Simulation summary

LaZn2Si2 (P4/nmm) was studied in r²SCAN, where its modulus of elasticity in shear equals 42.5 GPa, its elastic modulus (E) equals 109 GPa, its Poisson's ratio equals 0.29, its mass density equals 5.77 g/cm3, its bulk modulus of elasticity equals 84.4 GPa and its universal anisotropy index (5G_V/GR + KV/KR − 6) equals 0.24.

Within r2SCAN+U, Mg(VO)2(PO4)2 (C2/m) is found to have a 3d orbital population per V atom (occupied states) of 3.0, an occupied V 3d band center relative to the valence band maximum of -3.62 eV, a 3p orbital population per P atom (occupied states) of 1.0, an occupied P 3p band center relative to the valence band maximum of -6.54 eV, a 2p orbital population per O atom (occupied states) of 5.0 and an occupied O 2p band center relative to the valence band maximum of -4.22 eV.

Within r2SCAN+rVV10, La5PdSe4 (I4/mmm) is found to have a Drude plasma energy ħΩ_p of 3.11 eV, a Fermi velocity vF (rms) of 4.09 ×10⁵ m/s, a ρλ of 23.5 ×10⁻¹⁶ Ω m², a lowest Drude plasma frequency of 1.65 eV, a largest principal value of ωp of 3.63 eV and a resistivity × MFP along the best axis of 18.2 ×10⁻¹⁶ Ω m².

CoNi2InC (P4/mmm) was studied in r²SCAN, where its total magnetic moment per atom equals 0.28 μB/atom.

K2HfBr6 (P21/c) was studied in r2SCAN+rVV10 shifted to the HSE06 gap, where its refractive index na at 589 nm equals 1.91, its refractive index for 589 nm light polarised parallel to the b-axis equals 1.91 and its refractive index n for 589 nm light polarised normal to (001) equals 1.92.

Within r2SCAN+rVV10, Tl5NbS4Cl2 (Amm2) is found to have a 6s orbital population per Tl atom (occupied states) of 1.9, an occupied Tl 6s band center relative to the valence band maximum of -4.09 eV, a 6p orbital population per Tl atom (occupied states) of 0.9, a 4d orbital population per Nb atom (occupied states) of 3.8, a 3p orbital population per S atom (occupied states) of 4.5 and an occupied S 3p band center relative to the valence band maximum of -2.08 eV.

B27 titanium monosilicide was studied in r²SCAN, where its imaginary part of the dielectric constant due to interband transitions at 0.5 eV equals 73, its imaginary part of the dielectric constant due to interband transitions at 0.75 eV equals 47, its imaginary part of the dielectric constant due to interband transitions at 1 eV equals 39, its imaginary part of the dielectric constant due to interband transitions at 1.25 eV equals 31, its imaginary part of the dielectric constant due to interband transitions at 1.5 eV equals 25 and its imaginary part of the dielectric constant due to interband transitions at 2 eV equals 19.

Within r²SCAN, SrIr3Al2 (P6/mmm) is found to have a Drude plasma energy ħΩ_p of 5.38 eV, a Fermi velocity vF (rms) of 6.08 ×10⁵ m/s, a ρλ of 12.2 ×10⁻¹⁶ Ω m², a lowest Drude plasma frequency of 3.45 eV, a largest principal value of ωp of 7.95 eV and a resistivity × MFP along the best axis of 6.89 ×10⁻¹⁶ Ω m².